First-principles data

Ga7As5Sb2 [Cm], S substituting for Sb (site 1 of 2), 1 in 6
functional: DFT-r2SCAN
remark: doubtful
substitutional energy: -0.36 eV

Pb3CdSeTe3 [Cm], (010) surface, 11.0 Å film
functional: DFT-PBEsol
electron affinity χ: 4.14 eV

MgCd3STe3 (11-20) [P3m1], 8.9 Å film
functional: DFT-HSE06
calculated energy gap: 2.56 eV

Mg2Al2Se3Te2 [P-3m1], ultrathin sheet, 2 layers
functional: PBEsol+D3(BJ)
cleavage energy E_cl: 0.49 J m⁻²

ThNAt [P4/nmm]
functional: DFT (LDA)
calculated smallest direct gap: 2.413 eV

Mg2InN [R-3m], V_Mg[0], 28-atom cell, from the pure elements
functional: DFT-PBEsol
formation enthalpy: 3.03 eV

VRh3 [Pm-3m], Mo substituting for V, 1 in 8
functional: DFT-PBEsol
DOS near E_F (about ±0.4 eV): 0.747 states/eV per atom

ScMnRuSi2 [I-4m2], V_Si[0], 25-atom cell
functional: DFT-HSE06
DOS near E_F (about ±0.4 eV): 0.381 states/eV per atom
spin polarisation in the vicinity of the Fermi level: -3.41 %
total spin moment per cell: 16.57 Bohr magnetons
highest spin magnetic moment among all atomic sites: 3.908 Bohr magnetons

Y5InGa2 [Fmmm], Hg substituting for In, 1 in 4
functional: DFT (LDA)
remark: doubtful: it includes the strain energy of another functional's geometry
substitutional energy: -0.21 eV

Mn2CoNi [I-4m2], Zn_Mn (site 1 of 2), 1 in 16
functional: DFT-PBEsol
remark: doubtful
cell parameter a: 3.476 Å
c-axis lattice parameter: 7.054 Å
average of the 12 shortest interatomic distances from the doping site: 2.493 Å
volume change per atom: -0.525 %

In2GaBP4 [Pm], V_P[0] (site 4 of 4), 32-atom cell, from the pure elements
functional: SevenNet-l3i5 (machine-learned potential)
formation enthalpy: 0.72 eV

CaCuAl [I4/mmm], Cu_i[0], 30-atom cell, from the pure elements
functional: DFT-r2SCAN
formation enthalpy: 0.75 eV